Simulation summary

* α-aluminum oxide (R-3c, #167), C at the Al position adjacent to Ge at the Al position, charge +2, atom: Ge with 6 O at 1.87 to 1.93 Å, part of the defect: r2SCAN ground-state Bader charge of Ge 2.56 e
* amorphous In-Ga-Zn oxide (In:Ga:Zn = 3:2:1), O atom (bonded to 1 In and 2 Ga; 2.52 Å from the defect) at interstitial H (charge -1; as a hydroxyl; nearest metals Ga at 2.4 Å, In at 2.8 Å, In at 2.9 Å, In at 3.1 Å and Ga at 3.1 Å): r2SCAN (remark: such values missed their lab check; a learned potential made the glass; metals trap two of the electrons, and in HSE06 such forms are almost never as stable as charge +1; includes a lasting rearrangement of the glass) ¹⁷O quadrupole coupling constant (C_Q) 4.87 MHz, quadrupole asymmetry parameter η 0.44
* non-crystalline In–Ga–Zn oxide with [In]:[Ga]:[Zn] = 2:1:1, O atom (bonded to 1 In, 1 Ga and 1 Zn at 1.85 to 2.16 Å), defect-free, quenched sample 2: HSE06 on r²SCAN geometries (remark: such values missed their lab check; a learned potential made the glass) ¹⁷O quadrupole coupling constant (C_Q) 5.23 MHz
* Pb on Se's site in free-standing monolayer 2H-WSe2: HSE06 (remark: a lower bound, as the guest's own compounds aren't counted; not checked against measurements) neutral dopant formation energy in W-rich conditions with fcc Pb as the dopant reference 2.09 eV, neutral dopant formation energy in Se-rich conditions with fcc Pb as the dopant reference 3.06 eV
* a-InGaZnO₄ cooled at a rate of 3 × 10¹² K/s, Zn atom (bonded to 3 O; to 4 O without the defect; 2.48 Å from the defect) at an O vacancy holding two H (charge +2; as one H on metal and a hydroxyl; the missing O was bonded to 1 In, 1 Ga and 1 Zn; nearest metals In at 2.0 Å, Ga at 2.0 Å, Zn at 2.5 Å, Zn at 2.9 Å and Ga at 2.9 Å): r2SCAN (remark: such values missed their lab check; a learned potential made the glass) zinc-67 quadrupolar coupling C_Q 58.8 MHz, quadrupole asymmetry parameter η 0.27
* amorphous Si₃N₄, surface groups: 4.3 NH₂/nm² + 4.3 NH/nm², reaction Ru(C6H6)(chd) → Ru(C6H6)* + chd (Ru(C6H6)(chd) = (benzene)(1,3-cyclohexadiene)ruthenium) at a full inhibitor layer of acetylacetone (enol) (bound by Hacac + NH2* → C5H7O2* + NH3; 3.4 per nm²), 1.16 nm² cell: r²SCAN+rVV10 (remark: not checked against measurements; a structure isn't fully relaxed; from a constrained structure, not a true saddle; its edge-sharing tetrahedra may be unusually reactive; one patch of a glass that a learned potential made; other bonds change too; the slab has a lower form) saddle-point energy relative to the isolated reactants 6.62 eV, ETS − EIS, with the adsorbed state as initial state (IS) 7.24 eV, ΔETS = ETS(with inhibitor) − ETS(without inhibitor), best site on each surface 4.80 eV
* rutile germania (P4₂/mnm, #136), Ag at the Ge position, in its lowest form at each charge: r2SCAN (remark: not checked against measurements) V_rel (q = +1, EF = VBM) 5.7 Å^3, ΔV_rel (q = +1, EF = EC) 13.9 Å^3, dΔE_f/dε for (001) in-plane biaxial strain (positive in tension), q = +1, εF = 0 at the VBM -69 meV/%, ∂E_form/∂ε for [100] uniaxial loading with free lateral relaxation, tensile strain positive, charge +1, Fermi energy at the VBM -18 meV/%
* MFM capacitor at 0 V (ferroelectric: tetragonal P4mm BaTiO₃ (001), both electrodes: V (001)), 17 cation planes thick, ending in BaO, bcc V strained to fit the film, abrupt single-domain model, polarity named as it started: r²SCAN+rVV10 (remark: the same calculation in HSE06 missed its lab check; the electrode is strained by up to 5.9%; the film lost most of its polarization as it relaxed; carriers spilled into the film in r2SCAN+rVV10, so barriers and fields reflect a pinned band edge, not the interface; rough, as the potential in the film isn't linear) electron injection barrier at the electrode from which the polarization points away -0.43 eV, n-type SBH (polarization into the interface) -0.45 eV, Schottky barrier for holes ΦBp (P away from the contact) 2.58 eV, hole barrier height for polarization directed toward the interface 2.61 eV
* Gd-doped rocksalt AlN with 4.17% of the cation sites substituted, stress-free, one quasi-random Al46Gd2N48 cell: PBEsol (remark: the same calculation in r2SCAN+rVV10 missed its lab check) total energy relative to the wurtzite structure 258.3 meV per formula unit
* H_Al in Al₃Sc(111) (top surface layer, Al/Sc-terminated), H sits at the side of the vacancy, whose formation is included: rev-vdW-DF2 (remark: metastable, as the impurity lies lower away from the site) height of H relative to the top atomic plane of the clean surface 0.96 Å, H displacement from the ideal lattice site 2.37 Å, H–Al NN distance 1.70 Å, H–Sc NN distance 2.03 Å, Bader charge on H -0.75 e, maximal displacement magnitude among host atoms 0.19 Å
* Mo(110), with half a layer of O in threefold hollows (2×1), C atom (in CH3; bonded to 3 H, and to 2 Mo of the surface) of reacted InMe3 (split into CH3In (on Mo) and 2 × CH3 (on Mo)), coverage 0.89 per nm²: r²SCAN ΔSCF on r²SCAN+rVV10 geometries (remark: not checked against measurements; other products may be lower) C 1s binding energy shift with respect to C bound to 3 H and one In in gaseous trimethylindium after addition of the adsorbate-free substrate's work function -0.80 eV, initial-state part of the C 1s shift (relative to C bonded to 3 H and In in gaseous InMe3, after adding the adsorbate-free surface's work function) 1.75 eV, final-state (screening) part of the C 1s shift (relative to C bonded to 3 H and In in gaseous InMe3, after adding the adsorbate-free surface's work function) -2.55 eV
* HfCp2Cl2 adsorbed on amorphous SiO2 with 4.1 F per nm², coverage 0.69 per nm², intact: ωB97M-V//r²SCAN+rVV10 (remark: not checked against measurements; one small patch, and a learned potential made the glass; the surface is metastable, as it has a lower form) ΔE_ads (negative means binding) -0.84 eV
* a free-standing (101) film of 5 cation layers cut from tetragonal (P42/nmc) ZrO2, indexed on a 3.6 × 3.6 × 5.2 Å cell, with 2 × (O replaced by NH) on each face per 45 Å² cell: r²SCAN+rVV10 (remark: not checked against measurements) interlayer spacing between cation layers 1 and 2 (numbered from the surface, averaged over both faces) 2.917 Å, interlayer spacing between cation layers 2 and 3 (numbered from the surface, averaged over both faces) 2.949 Å
* surface-bound Al(C₂H₅)₃ on aluminum-terminated RuAl(100): optB88-vdW//rev-vdW-DF2 (remark: the same calculation in rev-vdW-DF2 missed its lab check on binding energies) adsorption free energy in the harmonic approximation at 200 °C and 10 Pa -0.18 eV, adsorption free energy in the harmonic approximation at 300 °C and 10 Pa 0.13 eV, adsorption free energy in the harmonic approximation at 400 °C and 10 Pa 0.44 eV
* non-crystalline In–Ga–Zn oxide with [In]:[Ga]:[Zn] = 1:1:2, In atom (bonded to 5 O; 2.55 Å from the defect) at an O vacancy (charge +2; the missing O was bonded to 2 In and 2 Zn; nearest metals Zn at 1.7 Å, In at 2.6 Å, Ga at 3.0 Å, Zn at 3.1 Å and Zn at 3.2 Å): LAK on r²SCAN geometries (remark: such values missed their lab check, which had only other elements; a learned potential made the glass; includes a lasting rearrangement of the glass) nuclear quadrupole interaction constant C_Q(¹¹⁵In) 120 MHz
* EI fragmentation GaF(OH) + e⁻ → [OH]⁺ + GaF + 2e⁻ (gas phase): ωB97M-V//ωB97X-D3(BJ) (remark: not checked against measurements) thermodynamic threshold (T = 0 K) 14.78 eV
* sphalerite-structure GaN:(Mg,Zr) with 25 at.% Mg and 25 at.% Zr relative to all cations, stress-free, one quasi-random Ga24Mg12Zr12N48 cell: r²SCAN+rVV10 Ga effective coordination number 3.9, mean bond distance of Ga to its bonded neighbours 1.965 Å, Zr effective coordination number 4.0, mean bond distance of Zr to its bonded neighbours 2.064 Å, Mg effective coordination number 3.9, mean bond distance of Mg to its bonded neighbours 2.077 Å
* (100)-oriented Si₀.₅Ge₀.₅ with a bare surface (tilted dimers, p(2×2) superstructure), surface Ge atom (bonded to H and 3 Si; 0.4 Å below the adsorbate-free surface's top heavy atom) beside reacted H2S (split into SH (on Si) and H (on Ge)), coverage 0.82 per nm²: PBEsol ΔSCF on r²SCAN+rVV10 geometries (remark: its lab check passed, but had no case like this; one random arrangement of the alloy; a 3p hole stands in for the 3d one; other products may be lower) Ge 3d5/2 binding energy (referenced to the vacuum level of the adsorbate-free surface, calibrated to one measured line) 34.11 eV, XPS chemical shift of Ge 3d5/2 from the substrate component 0.19 eV
* 4H polytype of SiC (P6₃mc) with arsenic substituted for 2.08% of its carbon atoms (1.0×10²¹ dopants per cm³), periodic array of neutral dopants, site beside 4 Si (hexagonal), at the undoped r2SCAN lattice, site symmetry 3m, no spin-orbit coupling: TASK on r²SCAN geometries (remark: the same calculation in HSE06 missed its lab check; another form is close in energy, and other methods may prefer it) free-carrier optical mass for light polarised along c (rigid-band host, equal electron concentration) 0.554 m0, m_opt,⊥c (undoped host, RBA, matched electron concentration) 0.371 m0
* TS for gas-phase activation of NH₃ by Ru(CO)₃ via oxidative addition to form RuH(NH₂)(CO)₃, singlet path: ωB97X-D3(BJ) length of the N-H bond being cleaved 1.53 Å, MBO(N–H) for the breaking bond 0.37, length of the forming Ru–N bond 2.04 Å, Mayer bond order of the incipient Ru···N bond 0.57, length of the forming Ru–H bond 1.62 Å, Mayer bond order of the incipient Ru···H bond 0.63
* Si (Fd-3m), in uniaxial strain normal to (111), lateral lattice held: r2SCAN E_strain at tensile strain ε = 1.2% 1.9 meV atom⁻¹, E_strain at tensile strain ε = 3% 11.3 meV atom⁻¹, E_strain at tensile strain ε = 6% 43.2 meV atom⁻¹, E_strain at tensile strain ε = 9% 92.5 meV atom⁻¹, E_strain at tensile strain ε = 12% 155.4 meV atom⁻¹, E_strain at tensile strain ε = 15% 228.1 meV atom⁻¹
* a shorted capacitor of polar (Pca21) ZrO2 (001) between RuAl(110) electrodes, 8 cation planes thick, CsCl-type RuAl strained to fit the film, abrupt single-domain model, polarization counted from cubic fluorite: PBEsol on r²SCAN+rVV10 geometries (remark: the same calculation in r2SCAN+rVV10 missed its lab check; includes any change in the interface's bonding) ΔφBn on switching P from pointing toward the electrode to pointing away from it -0.17 eV
* indium(III) antimonide, Na at an interstitial site, with the pure elements as reservoirs: rev-vdW-DF2 with HSE06 band edges (remark: an unsure finite-size correction; a lower state may be missing; not checked against measurements) midgap formation energy -0.50 eV, stable charge state q at midgap EF 1 e
* interstitial H in a stack of amorphous HfO2 between TiN(001) electrodes with 5.2 more O per nm², 6.1 Å from the electrode's outer plane at interface 1, in the amorphous HfO2, 8.6×10¹³ per cm²: r2SCAN (remark: one site in one model) q at EF of the electrode 1 e, number of electrons transferred from the defect to the electrode (Bader) 0.46, charge state of the H atom by Bader charge partitioning 0.63 e, nearest-neighbour distance of the H atom (H–O) 0.980 Å
* tetragonal (P42/nmc) ZrO₂:La with La at a cation-site fraction of 6.25% and compensating V_O at an O-site fraction of 1.56%, clamped to the polar phase's (111) plane at +1% biaxial strain, in its own lowest orientation, one quasi-random Zr30La2O63 cell: r²SCAN+rVV10 Q_Bader(La), mean 2.15 e, Q_Bader(Zr), mean 2.69 e, Q_Bader(O), mean -1.35 e
* free-standing Hf₀.₅Zr₀.₅O₂ slab (parent phase: polar orthorhombic Pca21, orientation: (100), cation layers: 4), polar axis c, Hf and Zr in alternate planes, in-plane lattice relaxed, with areas as cut, bare, faces named by its polarization as cut: r²SCAN+rVV10 (remark: not checked against measurements) bulk energy of the parent phase with respect to monoclinic P21/c bulk 38.7 meV per cation
* amorphous SiO₂ (OH/Si = 1/6, modeled as Si₃₆O₇₅H₆), reaction Si-O + H2O → Si-OH + H-O of one molecule with one Si-O bond, at one 1.62 Å bond picked as typical, with the attacked Si bonded to 4 O, and the leaving O to 2 Si at an angle of 142° to the bond, at the transition state: r²SCAN+rVV10 (remark: the glass is a bond-switching model) q_Bader(attacked Si) 3.24 e, q_Bader(leaving O) -1.55 e, Bader charge of the oxygen from the molecule -1.38 e, atoms-in-molecules (AIM) net charge of the transferred hydrogen 0.64 e
* aluminum antimonide, N at an interstitial site: DD-RSH-CAM minimum N–Al interatomic distance in charge state +1 1.81 Å, minimum N–Al interatomic distance in charge state 0 1.80 Å, minimum N–Al interatomic distance in charge state -1 1.77 Å, minimum N–Al interatomic distance in charge state -3 1.90 Å
* dissociation of gas-phase ZrCl₂(OH)₂⁺ into ZrCl(OH)₂⁺ and Cl: ωB97M-V//ωB97X-D3(BJ) (remark: not checked against measurements) 0 K dissociation energy 1.40 eV
* single-layer SnTe with the SnS-type structure, at +2% biaxial strain, relaxed from a polar start: HSE06 on r²SCAN+rVV10 geometries (remark: not checked against measurements) calculated electronic band gap 1.27 eV
* isolated neutral Be–Ba atom pair, lowest electronic state found, relative to the separate atoms: scalar-relativistic PBE0 (remark: not checked against measurements) interaction energy ΔE_int at 1.5 Å 9.698 eV, interaction energy ΔE_int at 1.6 Å 7.009 eV, interaction energy ΔE_int at 1.8 Å 3.799 eV, interaction energy ΔE_int at 2 Å 1.976 eV, interaction energy ΔE_int at 2.2 Å 0.921 eV, interaction energy ΔE_int at 2.4 Å 0.381 eV
* gaseous ZrI3, name: zirconium triiodide: r²SCAN-D4//ωB97X-D3(BJ) (remark: not checked against measurements; probably a little low, as the bonds to iodine come out too short) vertical electron affinity 1.43 eV